When SrPt₂Si (#194) is calculated with r²SCAN, the volume is 21.2 Å³ per atom.
When a (111)-oriented surface of La₄Rh₇Ga₆ (#229) is calculated with r²SCAN, the surface energy is 1.14 J/m².